First-principles data

HfV (space group Pm-3m), spins up-up-down-down
functional: DFT-PBEsol
N(E) within ~0.4 eV of EF: 1.307 states/eV per atom
largest single-site spin moment (m_max): 1.590 μ_B
energy with respect to the calculation started from parallel spins: -80.18 meV per V atom

AlGaV2O8 (space group Cm)
functional: MACE-MPA-0 (machine-learned potential)
remark: without LO-TO splitting
highest Γ-point phonon frequency: 905 1/cm

Ti3Mo2Al (space group P4/mmm)
functional: DFT-PBEsol
minimum optical phonon frequency ω_min at the Γ point (imaginary modes negative): 101.1 1/cm

Ru7Pt (space group Fmm2), +2% uniaxial strain along [010]
functional: LAK
theoretical energy gap: 0.00 eV

SrIr2SiGe (space group I4mm)
functional: PBEsol+SOC
N(E) within ~0.2 eV of EF: 0.275 states/eV per atom

LaCu3Al2 (space group P6/mmm)
functional: vdW-DF-cx
shear modulus (VRH average): 46.48 GPa
Young's modulus (Voigt–Reuss–Hill average): 120.1 GPa
stiffness matrix element C11: 136.6 GPa
stiffness matrix element C12: 71.94 GPa
stiffness matrix element C13: 64.23 GPa
stiffness matrix element C33: 201.4 GPa

Ti2InGe (space group P4/mmm)
functional: DFT-HSE06
theoretical energy gap: 0.00 eV

SmAg2Zn (space group C2/c)
functional: DFT-HSE06
magnetic moment per atom: 1.54 μB per atom

Mn3Al2B2 (space group Cmmm), spins alternating (001) planes
functional: DFT-PBEsol
N(E) within ~0.4 eV of EF: 0.698 states/eV per atom
largest single-site spin moment (m_max): 1.370 μ_B
total energy relative to the ferromagnetically initialized calculation: 24.74 meV per Mn atom

Ca2Al3Ga5 (space group P2)
functional: optPBE-vdW
N(E) within ~0.2 eV of EF: 0.217 states/eV per atom
energy relative to the C222 ordering: 36.78 meV/atom

KAcCl4 (space group R-3m)
functional: DFT-HSE06
theoretical energy gap: 6.65 eV

Ga7P3As3Sb (space group Imm2)
functional: PET-OMAD-S (machine-learned potential)
V/N: 22.3 Å3/atom

LiO2F (space group P42/ncm)
functional: RS-DDH
theoretical direct band gap: 4.470 eV

Pb2SnSeTe2 (space group Immm)
functional: PET-OMat-S (machine-learned potential)
V/N: 32.9 Å3/atom

InGaAl2P2SbAs (space group Cm), -1% biaxial strain in the (010) plane
functional: PBE0
theoretical direct band gap: 1.358 eV

MoNi7 (space group P-6m2), +1% biaxial strain in the (0001) plane
functional: PET-OMat-S (machine-learned potential)
V/N: 11.4 Å3/atom